* fluorinated (001)-oriented m-HfO2 slab with 7.6 bridge-bonded F atoms per nm², Cl atom (bonded to 3 F) of intact adsorbed ClF3, θ = 0.95 nm⁻²: r²SCAN+rVV10 (remark: one of several forms of this termination; the surface is metastable, as it has a lower form; at best metastable, as a reacted form is lower) d_min(Cl–F) 1.59 Å, length of the longest chlorine–fluorine bond 1.85 Å, height z (z = 0 at the top heavy atom of the adsorbate-free surface) 1.7 Å